{"formula": "hydroxylated m-ZrO2(-111) with 4.5 bridging OH/nm²", "case": "reaction C4H12NOSi* + H2 → C4H13NOSi + H* at a full inhibitor layer of bis(dimethylamino)dimethylsilane (bound by SiMe2(NMe2)2 + H* → SiC4H12N* + C2H7N; 2.3 per nm²), supercell area of 1.33 nm²", "xc": "optB88-vdW//r2SCAN+rVV10", "remark": "r2SCAN+rVV10 missed its lab check on layers' densities and losses; a higher saddle may lie on the way", "activation barrier relative to the adsorbed state [eV]": 1.79, "apparent activation energy relative to the separated reactants [eV]": 1.67}